First-principles data

At the ωB97M-V//ωB97X-D3(BJ) level, the unimolecular decomposition of the isolated, weakly bound CHF$_2$CF$_2$CHF$_2$⁻ complex to CHF$_2$CF$_2$⁻ and CHF$_2$ (parent molecule: 1,1,2,2,3,3-hexafluoropropane) (remark: not checked against measurements; the ion is at best metastable) shows a dissociation energy (T = 0 K) of 2.24 eV.

According to r2SCAN meta-GGA, Ir substituting for In ($\mathrm{Ir_{In}}$) in cubic In$_2$O$_3$ (site 8a, first coordination shell 6 × O, average site–O distance 2.18 Å) (remark: a lower state may be missing; the spin is unsure) has a number of unpaired electrons (q = +3) of 3, a number of unpaired electrons (q = +2) of 2, a number of unpaired electrons (q = +1) of 1, a number of unpaired electrons (q = 0) of 0.0, an on-site magnetic moment of Ir in the +3 charge state, integrated over the PAW sphere of 1.53 Bohr magnetons and an on-site magnetic moment of Ir in the +2 charge state, integrated over the PAW sphere of 1.20 Bohr magnetons.

At the r2SCAN on r2SCAN+rVV10 geometries level, an N atom (in C9H17HfN2; bonded to 2 C and Hf; one of 2 alike) of the adsorbed product of the step Si-H* + HfCp(NMe2)3 → Si-Hf(C5H5)(NMe2)2* + HNMe2 on Si(100)-(2×1) with two H atoms per dimer, one at each end (surface coverage 0.85 nm⁻²) (remark: the product may have lower forms) shows a N Bader charge (ground state) of -1.30 e, a N Bader charge (core-hole state, incl. hole charge) of -1.21 e, an adsorbate's uptake of Bader electrons in response to core ionisation (overstates the charge transfer) of 0.20 and a full span of initial-state N 1s XPS shifts within the set of like atoms (highest − lowest) of 0.17 eV.

According to r2SCAN+rVV10, one N2 molecule in amorphous ZrO2 (at one cell's bottleneck, in a ring of 5 Zr and 5 O atoms, centred 1.2 Å from the nearest atom of the undisturbed glass, closest contact N to O 2.21 Å) (remark: a learned potential made the glass; bonds of the glass change; for the intact gas, which may also react with the glass) has a length of the diffusive jump over the energy barrier of 4.8 angstrom, a maximum net displacement of a glass atom in the jump over the barrier of 2.0 angstrom, a barrier height of that single hop above the higher of its two minima, at coarser numerical settings of 0.73 eV and a diffusion barrier of that individual hop from its more stable site, with coarser settings of 3.44 eV.

At the binary-encounter-Bethe (BEB) theory on Hartree-Fock orbitals with an ωB97M-V threshold level, gaseous SiH3Et (name: ethylsilane) (remark: not checked against measurements) shows an electron-impact ionization rate constant (Maxwellian EEDF, T$_e$ = 2 eV) of 1.5e-16 m³/s, an electron-impact ionization rate constant (Maxwellian EEDF, T$_e$ = 3 eV) of 1.5e-15 m³/s, an electron-impact ionization rate constant (Maxwellian EEDF, T$_e$ = 5 eV) of 1.2e-14 m³/s and an electron-impact ionization rate constant (Maxwellian EEDF, T$_e$ = 10 eV) of 6.7e-14 m³/s.

According to r2SCAN+rVV10, polar orthorhombic ZrO$_2$ (space group Pca2_1) with 3.12% of the cations replaced by Sc and 1.56% of the anions replaced by F (0 GPa, one Zr$_{31}$ScO$_{63}$F quasirandom supercell, spatially uniform +P to −P switching, tetragonal pathway) has a V/N$_{cation}$ at the transition state of 33.94 Å^3 and a theoretical E$_g$ (at the transition state) of 4.7 eV.

At the HSE06-D3(BJ)//r2SCAN+rVV10 level, the reaction MoCl5 → MoCl4* + Cl* at a full inhibitor layer of butylphosphonic acid (bound by BuPO3H2 + OH* → PC4H10O3* + H2O; 1.4 per nm²) on amorphous WO$_3$ surface bearing 4.1 OH groups per square nanometer, a model of the native oxide on W metal (1.46 nm² supercell) (remark: not checked against measurements; in the adsorbed product the ligand only bridges to the surface; one patch of a glass that a learned potential made) shows a final-state energy with products adsorbed, relative to reactants at infinite separation of -0.81 eV.

At the r2SCAN meta-GGA level, lanthanum–germanium co-doped tetragonal Hf$_{0.5}$Zr$_{0.5}$O$_2$ (P42/nmc), on 6.25% and 3.12% of cation sites respectively, with 1.56% of O sites vacant as compensation (zero stress, one Zr$_{15}$Hf$_{14}$La$_2$GeO$_{63}$ special quasirandom structure (SQS)) (remark: not checked against measurements) shows a short lattice constant of the pseudocubic cell of 5.119 angstrom, a middle pseudocubic lattice parameter of 5.120 angstrom and a length of the longest pseudocubic cell edge of 5.210 angstrom.

According to r2SCAN+rVV10, SiH$_3$(NiPr$_2$)/(2×2)-O/Ir(111) with a quarter monolayer of fcc-site O (molecular adsorption, coverage 0.98 nm⁻²) (remark: not checked against measurements; at best metastable, as a reacted form is lower in r2SCAN+rVV10) has an E$_{slab}$+ads − E$_{slab}$ − E$_{ads}$,free of -0.96 eV.

According to r2SCAN + Boltzmann transport with a constant relaxation time, 3R-Ta$_2$CS$_2$ (geometry optimized at the r²SCAN level) (remark: this method missed its lab check on Hall coefficients for a constant mean free path; without dispersion, so weakly bound layers or chains may lie too far apart; so anisotropic that a polycrystal's value can lie far from the mean; numerically unsure, as it hardly conducts in one direction) has an ordinary Hall coefficient for B ∥ a and ω$_{cτ}$ ≪ 1 at 295 K (R$_H$ < 0 for electrons) of 3.68 ×10⁻¹⁰ m³/C, an ordinary weak-field Hall coefficient at 295 K with the field along the c axis (negative for electron-like carriers) of -1.95 ×10⁻¹⁰ m³/C and an orientationally averaged weak-field ordinary Hall coefficient at 295 K of 1.81 ×10⁻¹⁰ m³/C.

According to r2SCAN on r2SCAN+rVV10 geometries, a surface Co atom (bonded to H and 9 Co, and to Si of the adsorbate; 0.1 Å above the adsorbate-free surface's top heavy atom; one of 3 alike) beside reacted SiH4 (split into SiH3 (on Co) and H (on Co)) on clean Co(0001) (surface coverage 1.19 nm⁻²) (remark: other products may be lower) has a Co Bader charge (ground state) of -0.07 e, a Co Bader charge (core-hole state, incl. hole charge) of -0.13 e, a local spin moment m$_s$(Co) in the ground state of 1.51 Bohr magnetons and a site-resolved Co spin moment after core-hole creation of 0.37 Bohr magnetons.

According to HSE06 hybrid DFT, one F atom replacing one O atom in amorphous In-Zn oxide (In:Zn atomic ratio 1:3) (O site originally coordinated by three Zn at 1.95, 1.99 and 2.04 Å and one In at 2.08 Å) (remark: a learned potential made the glass; not checked against measurements; one site in one model; may include the glass's own relaxation; the ion has left its site, so it's more like an interstitial near a neutral vacancy) has a (+1/-1) thermodynamic transition level below the conduction band edge of -0.62 eV.

At the detailed balance with unit sticking on rev-vdW-DF2 level, SiH$_2$I$_2$/NiSi(111) with mixed Ni/Si termination (remark: this method missed its lab check on binding energies; some starts fell apart, so it may be short-lived) shows a log₁₀ of the desorption rate coefficient in s⁻¹ at 200 °C of 10.1, a log₁₀ of the desorption rate coefficient in s⁻¹ at 300 °C of 11.2 and a log₁₀ of the desorption rate coefficient in s⁻¹ at 400 °C of 11.9.

According to HSE06 (relaxed in HSE06), interstitial O in amorphous In-Ga-Zn oxide (In:Ga:Zn = 1:1:2) (at a site where it rests at charge 0 as a peroxide ion, with O bonded to Ga at 2.14 Å, Zn at 2.16 Å, In at 2.22 Å, and O bonded to Ga at 1.91 Å, Zn at 2.10 Å, Zn at 2.11 Å) (remark: a learned potential made the glass; not checked against measurements, and a related check on crystals missed; one site in one model) has a (0/-1) thermodynamic transition level below the conduction band edge of 0.50 eV, a (-1/-2) thermodynamic transition level below the conduction band edge of 1.28 eV, a (0/-2) thermodynamic transition level above the valence band edge of 1.56 eV, a (0/-1) thermodynamic transition level above the valence band edge of 1.96 eV and a (-1/-2) thermodynamic transition level above the valence band edge of 1.17 eV.

According to ωB97M-V//ωB97X-D3(BJ), the polar dissociation of an isolated GeHI$_2$ molecule to GeI$_2$⁺ and H⁻ by electron impact (remark: not checked against measurements) has an E$_{th}$ (thermochemical, 0 K) of 9.69 eV.

At the r2SCAN meta-GGA level, a Ga atom (neighbours O at 1.82, 1.89, 1.95, 2.04 and 2.04 Å; nearest metal Ga at 3.11 Å; 2.0 Å from the defect) at an O vacancy (charge +2; the missing O was bonded to 3 Ga; nearest metals Ga at 1.7 Å, Ga at 2.0 Å, Ga at 2.0 Å, Ga at 3.0 Å and Ga at 3.5 Å) in amorphous Ga2O3 (remark: such values missed their lab check; a learned potential made the glass; includes a lasting rearrangement of the glass; the sign means little, as η is near 1) shows a nuclear quadrupole coupling constant C_Q of ⁷¹Ga of -9.5 MHz and an asymmetry parameter η of the electric field gradient tensor of 0.95.